crystal  space group  system  functional  result
In5Sn3  P21/m  -  r²SCAN  density 5.95 g/cm³; cohesive energy 2.68 eV/atom; states at Fermi level 0.232 per eV per atom
SmOAt  P4/nmm  temperature: 300  r2SCAN+rVV10  lattice thermal conductivity in r2SCAN with dispersion forces at 300 K in the best direction 6.8 W/(m K); mean lattice thermal conductivity with one isotope of each element at 300 K by the Boltzmann equation in r2SCAN 4.88 W/(m K); share of the heat-carrying phonons' scattering that is by four-phonon collisions at 300 K by the Boltzmann equation in r2SCAN 9 %; free path beyond which half of the heat is carried at 300 K by the Boltzmann equation in r2SCAN 18.8 nm